## amorphous indium gallium oxide with an atomic In:Ga ratio of 1:1, O atom (bonded to 2 In and 1 Ga; 3.77 Å from the defect) at interstitial H (charge -1; as H on metal; nearest metals Ga at 1.5 Å, Ga at 1.7 Å, Ga at 2.9 Å, In at 3.0 Å and In at 3.3 Å)
HSE06 on r2SCAN geometries results
remark: such values missed their lab check; a learned potential made the glass; usually not the lowest form at this charge
quadrupole coupling C_Q of ¹⁷O: 6.78 MHz

## MeOH adsorbed on hydroxylated α-Al2O3(0001), with 5.1 terminal OH and 5.1 bridging OH per nm², intact molecule, surface coverage 0.73 nm^-2
ωB97M-V//r2SCAN+rVV10 results
remark: not checked against measurements; a bond of the surface opens
adsorption energy (negative if bound): -1.07 eV

## O interstitial at the asymmetric Σ27 (1 -4 1)/(-11 -4 5) grain boundary in fcc Ir (35.4° misorientation), stability rank 2 (of 123 sites, from the most stable down) by ML interatomic potential, 1.06 solute atoms per nm² of area
PBEsol + Landauer transport results
remark: the same calculation in r2SCAN missed its lab check on pure metals' clean boundaries; the solute changed the boundary's structure
specific resistance added to the clean boundary's: 0.016 fΩ m²
specific resistance: 0.627 fΩ m²
mean electron reflection probability (incident from the (1 -4 1) grain): 56.6 %
mean electron reflection probability (incident from the (-11 -4 5) grain): 55.9 %
Landauer conductance per area: 0.8976 ×10¹⁵ S/m²

## amorphous In-Ga oxide (In:Ga = 2:1), O atom (bonded to 2 In and 2 Ga; 3.22 Å from the defect) at an O vacancy (charge 0; the missing O was bonded to 2 In and 2 Ga; nearest metals Ga at 1.6 Å, In at 2.1 Å, Ga at 2.2 Å, In at 2.4 Å and Ga at 3.4 Å)
HSE06 on r2SCAN geometries results
remark: such values missed their lab check; a learned potential made the glass; the structure isn't a minimum in HSE06; the sign means little, as η is near 1
quadrupole coupling C_Q of ¹⁷O: 2.41 MHz